Q: What does r2SCAN on r2SCAN+rVV10 geometries give for the reaction Si-O + HBr → Si-Br + H-O of one molecule with one Si-O bond in porous organosilicate glass (SiCOH) with two methyl groups to three Si (modelled as Si27C18O45H54) (at one 1.64 Å bond picked for a low transition state, with the attacked Si bonded to 3 O and 1 C, and the leaving O to 2 Si at an angle of 133° to the bond) (remark: barely checked against measurements; the glass is a bond-switching model; probably about 0.2 eV too low, to judge by coupled cluster on molecules)?
A: The barrier height ΔE‡ relative to the infinitely separated molecule and glass is 1.07 eV and the transition-state energy above the molecule's lowest state beside the bond is 1.29 eV.

Task: estimate the transition-state theory on optB88-vdW//r2SCAN+rVV10 result for the reaction [C2H3O2]* + AlMe3 → Me* + [C2H3O2]AlMe2* (AlMe3 = trimethylaluminium) at a full inhibitor layer of acetic acid (bound by AcOH + OH* → C2H3O2* + H2O; 5.4 per nm²) on OH-terminated amorphous Al2O3 (7.2 OH nm⁻²) (cell footprint 1.11 nm², gas pressure set to 10 Pa) (remark: not checked against measurements; from a constrained structure, not a true saddle; one patch of a glass that a learned potential made; the product can fall back, so it assumes a further step that takes 1 s; the reference layer relaxed to a lower form; the slab has a lower form; with estimated vibrations).
Answer: log10 of the site-normalized net reaction rate in s⁻¹ at 150 °C, with competing channels neglected -18.8, log10 of the site-normalized net reaction rate in s⁻¹ at 250 °C, with competing channels neglected -17.5 and log10 of the site-normalized net reaction rate in s⁻¹ at 350 °C, with competing channels neglected -17.0

Q: What does ωB97X-D3(BJ) give for the transition state of the gas-phase ligand exchange RhCl(CO)2 + BH3 → RhH(CO)2 + BH2Cl (singlet path, step 2 of 2)?
A: The imaginary-mode wavenumber (magnitude) is 169 cm^-1, the r_Rh–B (extra reactant–reactant bond) is 2.15 Å, the Mayer bond index of the additional Rh–B bond joining the two reactants is 0.33, the r_Rh–H (extra reactant–reactant bond) is 1.97 Å, the Mayer bond index of the additional Rh–H bond joining the two reactants is 0.17 and the net Hirshfeld charge on the first reactant moiety is 0.16 e.

Task: estimate the RPBE on r2SCAN geometries result for Cu_i migration in TaSi2 (P6_222, hexagonal) (remark: not checked against measurements).
Answer: migration barrier E_m (∥ [100]) 1.44 eV, 3D migration barrier 1.74 eV and solution energy at the highest saddle point, relative to bulk Cu 4.04 eV

Task: estimate the PBE0-D3(BJ) on r2SCAN+rVV10 geometries result for the reaction Si-H + CH3OH → Si-OCH3 + H2 of one molecule with one Si-H bond in amorphous SiCN:H dielectric whose H atomic fraction is 39% (represented by Si36N22C28H54) (at one 1.49 Å bond picked for a low product, with the attacked Si bonded to 1 H, 1 N and 2 C, and the leaving H to 1 Si) (remark: the glass is a bond-switching model).
Answer: computed E_g (Γ point, unreacted cell without the molecule) 5.49 eV, computed Γ-point band gap of the supercell in the pre-reaction complex 5.55 eV, computed transition-state band gap at Γ 5.51 eV and computed HOMO–LUMO gap of the product cell at Γ 5.55 eV

Task: estimate the PBE0-D3(BJ)//ωB97X-D3(BJ) result for gaseous OsH2 (name: osmium dihydride) (remark: not checked against measurements).
Answer: vertical IP 8.35 eV, adiabatic IE 8.34 eV, vertical electron affinity (VEA) 0.72 eV, electron affinity (adiabatic) 1.24 eV and vertical electron detachment energy of the anion 2.02 eV

Task: estimate the ωB97X-D3(BJ) result for gaseous CH2tBu⁻ (singlet, anion of: neopentyl radical).
Answer: ZPE 3.911 eV

Task: estimate the r2SCAN+rVV10 result for tetragonal (P42/nmc) ZrO2 with La on 3.12% of the cation sites and Nb on 3.12% of the cation sites (stress-free, one quasi-random Zr30LaNbO64 cell) (remark: this method missed its lab check).
Answer: relative energy with respect to the ferroelectric Pca2_1 phase 19.0 meV per formula unit